* O diffusion along the coincidence interface of Rh(111) with N-terminated wurtzite AlN(000-1), matched at 4:3 surface cells, rotated by 30°, AlN strained by -0.1% and -0.1%: PBEsol (remark: the same calculation in r2SCAN missed its lab check; an idealized interface; metastable, as the host can rebuild around the defect) E_seg relative to the most stable bulk Rh site (negative = bound) -1.37 eV
* Te migration along the Σ5 (310)[001] symmetric tilt grain boundary in fcc Rh: PBEsol (remark: the same calculation in r2SCAN missed its lab check) E_seg relative to the most stable bulk Rh site (negative = bound) -1.06 eV